Task: estimate the r2SCAN result for α-PbO2-type GeO2 (remark: doubtful).
Answer: hole mass (harmonic mean over directions) 0.899 m_e

Q: What does PBEsol give for a sheet of WMoS3Te (+3.2% biaxial strain in its plane)?
A: The hole mass (harmonic mean over directions) is 2.043 m_e, the energy relative to the unstrained cell is 27.50 meV/atom and the mean in-plane stress, positive in tension is 4.438 N/m.

Q: What does vdW-DF2 give for Ag2AlBSe4 [I-4]?
A: The hole mass (harmonic mean over directions) is 0.911 m_e.

Q: What does r2SCAN give for RbI [R3m] (remark: doubtful)?
A: The hole mass (harmonic mean over directions) is 1.411 m_e.

Q: What does LDA give for Cd4Mg3Se7 [R3m]?
A: The hole mass (harmonic mean over directions) is 0.253 m_e.

Q: What does GLLB-SC give for C6H14F2N2O10Sn2 [P-1] (at a pressure of 3 GPa)?
A: The hole mass (harmonic mean over directions) is 2.155 m_e.

Task: estimate the PBEsol result for Ta2PbO6 [P-31m].
Answer: hole mass (harmonic mean over directions) 0.645 m_e, shear modulus (Hill average) 45.27 GPa, Young's modulus (Hill average) 118.6 GPa, elastic constant C11 241.7 GPa and elastic constant C12 126.3 GPa

Task: estimate the r2SCAN result for ordered Mg0.4Cd0.6S0.6Se0.4 [Imm2] (-0.5% uniaxial strain parallel to [001]).
Answer: hole mass (harmonic mean over directions) 0.541 m_e, energy relative to the unstrained cell 0.064 meV/atom and uniaxial stress, positive in tension -0.124 GPa

Q: What does LDA give for Zn5MgS5Se [P3m1]?
A: The hole mass (harmonic mean over directions) is 0.403 m_e.

Task: estimate the PBEsol result for CdK2SiTe4 [Fmm2] ((010) biaxial strain, ε_∥ = +2.25%, ε_⊥ = 0).
Answer: hole mass (harmonic mean over directions) 0.598 m_e, energy relative to the unstrained cell 4.729 meV/atom and mean in-plane stress, positive in tension 1.002 GPa

Task: estimate the LDA result for CuSrSeF [P4/nmm] (biaxial ε_∥ = +0.75%, (001) plane).
Answer: hole mass (harmonic mean over directions) 0.589 m_e

Task: estimate the r2SCAN result for Mg3BeS4 [I-42m].
Answer: hole mass (harmonic mean over directions) 0.677 m_e

Task: estimate the r2SCAN result for CaBiSe2Br [C2/m] (+1.5% biaxial strain in the (001) plane).
Answer: hole mass (harmonic mean over directions) 3.102 m_e, energy relative to the unstrained cell 2.566 meV/atom and mean in-plane stress, positive in tension 0.920 GPa

Q: What does r2SCAN-L give for Al4Ga2InN7 [R3m]?
A: The hole mass (harmonic mean over directions) is 0.788 m_e.

Task: estimate the r2SCAN+D3(BJ) result for Al2GeSe [I-42d] (biaxial ε_∥ = -1.6%, (001) plane).
Answer: hole mass (harmonic mean over directions) 0.472 m_e, energy relative to the unstrained cell 4.052 meV/atom and mean in-plane stress, positive in tension -1.718 GPa

Task: estimate the LDA result for KRuF6 [R-3].
Answer: hole mass (harmonic mean over directions) 5.062 m_e and largest spin moment on one atom 2.018 μB

Task: estimate the r2SCAN result for Ba3As2O8 [R-3m] (same cell size and shape as Ba3Nb2O8).
Answer: hole mass (harmonic mean over directions) 2.587 m_e

Task: estimate the r2SCAN result for Li3SbO4 [C2/m] (remark: doubtful).
Answer: hole mass (harmonic mean over directions) 2.165 m_e

Q: What does TASK give for AuS2Cl [C222_1] (under uniaxial strain of +1% in the [100] direction, other dimensions fixed)?
A: The hole mass (harmonic mean over directions) is 1.486 m_e.

Q: What does r2SCAN give for Ga5InN6 [P2/m] (remark: doubtful)?
A: The hole mass (harmonic mean over directions) is 0.795 m_e.

Q: What does r2SCAN give for Ga4HgAs4Se [R3m]?
A: The hole mass (harmonic mean over directions) is 0.096 m_e.

Task: estimate the r2SCAN result for MgC2 [P42/mnm] (-0.75% biaxial strain in the (110) plane).
Answer: hole mass (harmonic mean over directions) 1.407 m_e, energy relative to the unstrained cell 0.991 meV/atom and mean in-plane stress, positive in tension -1.610 GPa

Task: estimate the r2SCAN result for Lu2Si2O7 [C2/m] (at 3 GPa).
Answer: hole mass (harmonic mean over directions) 2.671 m_e

Task: estimate the PBEsol+D3(BJ) result for ordered AlP0.5As0.5 [Pmn2_1] (+1.2% uniaxial strain parallel to [010]).
Answer: hole mass (harmonic mean over directions) 0.363 m_e